DFT results

Na2FeCrS4 [P2/m] by DFT (r2SCAN) -> formation energy ΔE<sub>cp</sub> relative to the most competing phases 44 meV per atom